DFT results

rev-vdW-DF2 predicts that Ge$_{3}$Se$_{2}$S (Amm2) (biaxial ε$_{∥}$ = -1.6%, (001) plane) has a volume of 22.6 Å^3/atom.

r2SCANh predicts that CmCl$_{3}$ (P6$_{3}$/m) (+1.2% shear deformation between [11-20] and [1-100]) has a net magnetic moment μ of 1.75 μB/atom.

r2SCAN gives VTaO$_{5}$ (Pmc2$_{1}$) (using the TaNbO$_{5}$ cell parameters) a calculated band gap of 1.68 eV.

PET-OMat-S (machine-learned potential) predicts that InCo$_{2}$Mn (Fm-3m) has a minimum optical phonon frequency ω$_{min}$ at the Γ point (imaginary modes negative) of 192.2 cm⁻¹.

r2SCAN+SOC predicts that HfYGe (P4/nmm) has an average DOS within approximately ±0.2 eV of the Fermi level of 0.657 states/eV per atom.

r2SCAN+rVV10 gives TiCo4Pt (F-43m) (-0.5% biaxial strain in the (111) plane) (remark: doubtful) a calculated band gap of 0.00 eV.

vdW-DF2 gives PtPdCuGa (P4mm) a volume of 15.8 Å^3/atom.

r2SCAN gives Hg$_{3}$CdBe$_{3}$S$_{7}$ (R3m) a volume of 20.6 Å^3/atom.

B3LYP predicts that Rb2AgCoCl6 (P-3m1) has a calculated smallest direct gap of 2.825 eV.

r2SCAN+D4 predicts that C5H4N2O3Se2 (P-1) (remark: doubtful) has a hole effective mass m$_{h}$* harmonically averaged over directions of 2.483 m0.

HSE12s predicts that Zn$_{12}$Cr (Im-3) (remark: not the ground state) has a net magnetic moment μ of 0.32 μB/atom.

HSE06 predicts that Bi$_{2}$ZnNi$_{9}$ (P4/mmm) (using the Ni$_{9}$ZnSb$_{2}$ cell parameters) has a net magnetic moment μ of 0.15 μB/atom.